Q: What does r²SCAN+rVV10 give for the reaction O-SiH(NMe2)2* + NH3 → O-Si(NH2)(NMe2)2* + H2 (co-reactant's ligand exchange; following O-H* + SiH(NMe2)3 → O-SiH(NMe2)2* + HNMe2; the grafted Si is bonded to one O of the surface) on α-cristobalite SiO2(101) with 4.9 single silanols per nm² (1.63 nm² cell)?
A: The theoretical energy gap of the unreacted thin slab including surface states is 4.43 eV, the theoretical E_gap (thin slab, incl. surface states, TS) is 4.36 eV and the theoretical thin-slab band gap including surface states after the reaction and removal of any gaseous product is 4.42 eV.

Q: What does HSE06-D3(BJ)//r²SCAN+rVV10 give for the etch step (*Si)2(*SiCl)SiCl + CF3(g) → (*Si)(*SiCl)SiCl(CF3) + *Si• (CF3• breaking the Si-Si back bond) on dimerized Si(100)-(2×1) with one terminal Si-Cl bond per dimer atom (in-plane cell area of 1.18 nm²) (remark: its k-points omit Γ, so the gap may be too wide)?
A: The theoretical E_gap (thin slab, incl. surface states, before reaction) is 1.95 eV, the E_HOMO (slab, before reaction, vs. vacuum) is -6.55 eV, the lowest unoccupied level of the slab relative to the vacuum level before reaction is -4.60 eV, the theoretical electronic gap of the thin slab model at the TS geometry, counting surface states is 1.50 eV and the theoretical electronic band gap of the product-adsorbed thin slab, with surface states included is 0.80 eV.